{"formula": "PdNiSn4", "sg": "P4/mmm, No. 123", "xc": "DFT-r2SCAN", "atomic volume [Å3/atom]": 21.5}
{"formula": "Li3CuCl4", "sg": "R3m, No. 160", "case": "(11-20) surface plane, 3.8 Å film", "xc": "DFT-PBEsol", "ionization potential (IP) [eV]": 6.06}
{"formula": "HgAl2SeTe3", "sg": "P1", "xc": "B3LYP", "computed maximum gap around the Fermi energy [eV]": 2.187, "computed electronic gap between occupied and empty levels [eV]": 2.187}
{"formula": "GaAl2AsSb2", "sg": "Cm", "case": "(010) surface, 8.5 Å film", "xc": "rSCAN", "CBM depth below vacuum [eV]": 4.12}
{"formula": "CsKS", "sg": "P4/nmm, No. 129", "case": "(100) surface plane, 7.6 Å film", "xc": "DFT-r2SCAN", "CBM depth below vacuum [eV]": 1.03}
{"formula": "Sn2PbMg2Se2Te3", "sg": "Immm, No. 71", "xc": "PET-MAD-S 1.6 (machine-learned potential)", "formation enthalpy [eV/atom]": -0.68}
{"formula": "Al5As3Se3", "sg": "Pm", "case": "neutral Al vacancy (next to 4 As), 33-atom cell", "xc": "RS-DDH", "remark": "doubtful: the moment doesn't fit the electron count, so bands are partly filled on this k-mesh", "computed maximum gap around the Fermi energy [eV]": 1.387, "computed electronic gap between occupied and empty levels [eV]": 0.000, "M_tot per cell [μB]": 2, "highest spin moment of any atom [μB]": 0.269}
{"formula": "TaMoN", "sg": "R3m, No. 160", "xc": "DFT-HSE06", "remark": "doubtful: it includes the strain energy of another functional's geometry", "formation enthalpy [eV/atom]": -0.50}
{"formula": "wolframite-type scandium niobate", "case": "Zn_Nb center, 1 in 4", "xc": "mBJ", "M_tot per cell [μB]": 3, "highest spin moment of any atom [μB]": 0.803}
{"formula": "ScPdP", "sg": "P31m, No. 157", "xc": "DFT-r2SCAN", "near-Fermi-level density of states (DOS, window half-width ≈ 0.4 eV) [states/eV per atom]": 0.203}
{"formula": "4H-tin disulfide", "sg": "P6_3mc, No. 186", "case": "Pt_Sn center, 1 in 8", "xc": "DFT (LDA)", "remark": "doubtful: it includes the strain energy of another functional's geometry", "substitutional energy [eV]": -0.22}
{"formula": "Mg2RuCoSb2", "sg": "C2/c, No. 15", "case": "Fe_Co center, 1 in 4", "xc": "DFT-r2SCAN", "lattice parameter a [Å]": 8.548, "unit cell dimension b [Å]": 12.53, "c lattice constant [Å]": 5.993, "⟨dNN⟩ (dopant site, 12-fold coordination) [Å]": 2.822, "change in cell volume per atom [%]": 0.925}